Computed values

Calculations on a Si atom (in C3H9O3Si; bonded to 3 C, and to O of the surface) of the adsorbed product of the step O-SiMe3* + O3 → O-SiMe2(CH2-OOOH)* (earlier: SiMe3(NMe2) binds at O-H and loses NMe2 as HNMe2) on α-cristobalite SiO₂(101) surface with 4.9 single silanol groups per nm² (areal coverage of 0.61 per square nanometer) with r2SCAN ΔSCF on r2SCAN+rVV10 geometries (remark: not checked against measurements; the product may have lower forms) yield a chemical shift of the silicon 2p3/2 binding energy relative to Si with one N and 3 C neighbours in N,N-dimethyltrimethylsilylamine vapour of 0.86 eV, an initial-state part of the Si 2p3/2 shift (relative to Si bonded to N and 3 C in gaseous SiMe3(NMe2)) of 1.38 eV and a final-state (screening) part of the Si 2p3/2 shift (relative to Si bonded to N and 3 C in gaseous SiMe3(NMe2)) of -0.52 eV.
With PBEsol ΔSCF on r2SCAN+rVV10 geometries, we obtain for a Si atom (in H8NSi3; bonded to 2 H and N, and to O of the surface) of reacted trisilylamine (split into H8NSi3 (on O) and H (on Ga)) on amorphous InGaZnO₄ surface with OH at an areal density of 6.9 nm⁻² (areal coverage of 0.86 per square nanometer) (remark: not checked against measurements; one small patch, and a learned potential made the glass; the surface is metastable, as it has a lower form; other products may be lower) a Si 2p3/2 core-electron binding energy shift (ΔCEBE) relative to Si attached to 3 H and N in an isolated SiH₃(NSi₂H₆) molecule of -1.03 eV.
Calculations on a Si atom (in C3H9OSi; bonded to O and 2 C, and to O of the surface) of reacted SiMe3(OMe) (split into C3H9OSi (on Al and O) and CH3 (on Al)) on bare α-Al2O3(0001) (coverage 0.73 per nm²) with r2SCAN ΔSCF on r2SCAN+rVV10 geometries (remark: not checked against measurements; other products may be lower) yield a core-level Si 2p3/2 binding-energy shift (relative to Si bonded to O and 3 C in gaseous SiMe3(OMe)) of 0.92 eV, an initial-state part of the Si 2p3/2 shift (relative to Si bonded to O and 3 C in gaseous SiMe3(OMe)) of 1.81 eV and a final-state (screening) part of the Si 2p3/2 shift (relative to Si bonded to O and 3 C in gaseous SiMe3(OMe)) of -0.89 eV.
With r2SCAN ΔSCF on r2SCAN+rVV10 geometries, we obtain for a Si atom (bonded to 3 O and C, and to O of the surface) of intact adsorbed SiPh(OMe)3 on hydroxylated monoclinic HfO₂(1̄11) surface (2.3 terminal OH/nm², 2.3 bridging OH/nm²) (areal coverage of 0.76 per square nanometer) (remark: not checked against measurements) a core-level Si 2p3/2 binding-energy shift (relative to Si bonded to 3 O and C in gaseous SiPh(OMe)3) of 0.07 eV, an initial-state part of the Si 2p3/2 shift (relative to Si bonded to 3 O and C in gaseous SiPh(OMe)3) of 1.34 eV and a final-state (screening) part of the Si 2p3/2 shift (relative to Si bonded to 3 O and C in gaseous SiPh(OMe)3) of -1.27 eV.